compound & symmetry & case & method & remark & result \\
\hline
osmium & #194 & vacancy-assisted Fe migration, substitutional on the Os site, paired with V_Os & RPBE on r2SCAN geometries & the same calculation in r2SCAN missed its lab check on differences between solutes & activation energy of diffusion with equilibrium vacancies 5.72 eV; activation energy of diffusion at a fixed vacancy concentration 2.64 eV \\
reaction Cu(P(CH3)3)(Cp)* + H* → Cu(P(CH3)3)* + CpH* on Al/Cu-terminated η2-CuAl(001) (axes b < c < a) & - & - & r2SCAN+rVV10//rev-vdW-DF2 & the same calculation in rev-vdW-DF2 missed its lab check; the saddle is only one stage's, and another may be higher; DFT didn't follow the whole path & activation barrier from the separately adsorbed reactants 0.71 eV \\
alpha-quartz germanium oxide & - & point defect Ru$_{i}$, most stable configuration on the diffusion path & r²SCAN & not checked against measurements & relaxation volume (charge +1, Fermi level at the valence band top) 12.3 Å³; relaxation volume (charge +1, Fermi level at the conduction band bottom) 19.0 Å³ \\
wurtzite aluminium nitride & - & nearest-neighbor Ge$_{Al}$–Ge$_{Al}$ pair, net charge 0 e & r²SCAN & - & Bader charge of Al (one atom 3.4 Å from the defect's centre) 2.41 e; Bader charge of Al (one atom 3.5 Å from the defect's centre) 2.41 e; Bader charge of Al (one atom 3.6 Å from the defect's centre) 2.43 e; Bader charge of N (mean over 2 atoms 4.0 Å from the defect's centre) -2.40 e; Bader charge of Al (mean over 3 atoms 4.1 Å from the defect's centre) 2.41 e; Bader charge of Al (mean over 2 atoms 4.4 Å from the defect's centre) 2.41 e \\
indium gallium zinc oxide & #10 & nearest-neighbor V$_{Ga}$–W$_{In}$ pair, cations ordered, In site, first shell of 6 O with mean distance 2.19 Å, m$_{tot}$ = 0 μB at q = 0 and 1 μB at q = -1, metastable (not lowest-energy) state at q = 0 & HISS & the same atoms are lower as another defect; such values missed their lab check & relaxation energy (charge 0, from the geometry of charge -1) 1.22 eV; Huang Rhys factor (charge 0, from the geometry of charge -1) 36; effective phonon energy (charge 0, along the 0/-1 configuration coordinate) 30 meV; relaxation energy (charge -1, from the geometry of charge 0) 1.23 eV; Huang Rhys factor (charge -1, from the geometry of charge 0) 38; effective phonon energy (charge -1, along the 0/-1 configuration coordinate) 28 meV \\
antiferroelectric orthorhombic (Pbca) Hf$_{0.5}$Zr$_{0.5}$O$_{2}$ doped with carbon at 1.56% of the anion sites and compensated by vacancies at 1.56% of the oxygen sites & - & σ = 0, single SQS configuration, Hf$_{16}$Zr$_{16}$CO$_{62}$ & GGA-PBEsol & not checked against measurements & energy relative to the polar Pca21 phase -11.4 meV per formula unit \\
amorphous oxide of In and Ga in the atomic ratio 2:1 & - & O atom (bonded to 2 In and 1 Ga at 1.87 to 2.21 Å), pristine structure from quench run 4 & r2SCAN with semicore states & such values missed their lab check; a learned potential made the glass & quadrupole coupling C_Q of ¹⁷O 2.99 MHz \\
diffusion of the pair of substitutional As and a vacancy on Si sites along the (011) twin boundary in MnP-type NiSi & - & - & r²SCAN & not checked against measurements & segregation energy from the same defect in bulk NiSi (negative if bound) -0.25 eV \\
wurtzite gallium mononitride & - & nearest-neighbor F$_{i}$–Mn$_{Ga}$ pair, charge +2, spin 1/2, about Cs symmetry, nucleus: Ga with 4 N at 1.93 to 1.99 Å, 3.19 Å from the atom with the most spin, mean of 2 alike & HSE & may be spin-contaminated; the isotropic part lacks core polarization & principal ⁶⁹Ga hyperfine value (smallest in size) 45.1 MHz; principal ⁶⁹Ga hyperfine value (middle in size) 46.0 MHz; principal ⁶⁹Ga hyperfine value (largest in size) 57.0 MHz \\
reaction AlH(CH3)2* → Al(CH3)2* + H* on Al-terminated θ-CuAl2(001) precovered with 2.2 dmap per nm² & - & 1.83 nm² cell, dmap: 1-dimethylamino-2-propoxide & harmonic transition-state theory on r2SCAN+rVV10//rev-vdW-DF2 & the same calculation in rev-vdW-DF2 missed its lab check on clean surfaces' barriers; the layer rearranges into a higher form than its reference, and a lower one may exist; the surface itself rearranges & log10 of the forward rate constant in s⁻¹ (200 °C) 7.8; log10 of the forward rate constant in s⁻¹ (300 °C) 8.8; log10 of the forward rate constant in s⁻¹ (400 °C) 9.4 \\
bond-breaking step that turns adsorbed SiFN(CH$_{3}$)$_{2}$ into adsorbed SiN(CH$_{3}$)$_{2}$ plus fluorine adatom on Si/Ti-terminated Ti$_{5}$Si$_{3}$(0001) & - & - & harmonic transition-state theory on RPBE//rev-vdW-DF2 & the program warned about an electronic state; the barrier may be too low, as DFT didn't follow the whole path & log10 of the forward rate constant in s⁻¹ (200 °C) 9.8; log10 of the forward rate constant in s⁻¹ (300 °C) 10.3; log10 of the forward rate constant in s⁻¹ (400 °C) 10.7; log10 of the backward rate constant in s⁻¹ (300 °C, per site at unit coverages) 5.3 \\
ZrSiO4 & I41/amd & La on Zr's site next to a vacancy of O, charge +2, spin 1/2, about C1 symmetry, nucleus: La with 7 O at 2.28 to 2.44 Å, part of the defect, 4.85 Å from the atom with the most spin & DD-PBE0 on HSE06 geometries & the defect's images may have set the spin's place & net spin on the atom (in its Voronoi cell) 0.004 electrons \\